Simulation summary

| compound | space group | functional | remark | enthalpy of formation [eV/atom] |
|---|---|---|---|---|
| Hg₈Se₃Te₅ | P3m1 | HSE06 | doubtful: it includes the strain energy of another functional's geometry | -0.27 |
| Ta₃Ga | Pmmn | PET-OMAD-S (machine-learned potential) | - | -0.05 |
| BaAg2Ge2 | I4/mmm | RPA@r2SCAN | doubtful: it includes the strain energy of another functional's geometry | -0.31 |
| MgY₃N | Pm-3m | SCAN+rVV10 | - | -0.88 |
| CsSrSb₂As₂ | Pm | r²SCAN | - | -0.63 |
| ScTiP | P4/nmm | rVV10 | doubtful: it includes the strain energy of another functional's geometry | -1.09 |
| NaCaP | P-62m | r²SCAN | - | -0.97 |
| SrMg₃O₄ | Pm-3m | vdW-DF-C09 | - | -2.68 |